Formula	Space group	lab value	Method	Bulk modulus [GPa]
MgO	Cmc21, no. 36	MgO (periclase, Fm-3m): bulk modulus = 160.3 GPa	r²SCAN	124
Sc4GaB3O12	P-1	-	MACE-MPA-0 (machine-learned potential)	64